orthorhombic SrCaPd4Al2 in Pmm2, 1 + 1 superlattice by BEEF-vdW (remark: doubtful: it includes the strain energy of another functional's geometry) -> energy of formation -0.73 eV per atom
orthorhombic VPd2 in Immm by vdW-DF-cx (remark: doubtful: it includes the strain energy of another functional's geometry) -> energy of formation -0.30 eV per atom
NbW5 in C2/m by PBEsol -> energy of formation -0.05 eV per atom
orthorhombic Ag3Sn in Imm2 by PBEsol -> energy of formation -0.01 eV per atom [measured: Ag3Sn (Pmmn): formation enthalpy -16.8 kJ/mol (298 K)]